Computed values

Formula, System, Functional, Remark, ΔEB(Zr 3d5/2) relative to the substrate line [eV]
clean (001) face of ZrO2 in the monoclinic phase, "surface Zr atom (bonded to 4 O, and to O of the adsorbate; 0.8 Å below the adsorbate-free surface's top heavy atom) beside reacted EtOH (split into C2H5O (on Zr) and H (on O)), at a coverage of 0.93/nm²", HSE06 ΔSCF on r²SCAN+rVV10 geometries, "its lab check passed, but had no case like this; the surface is metastable, as it has a lower form; other products may be lower; less sure for a transition metal in a compound", -0.35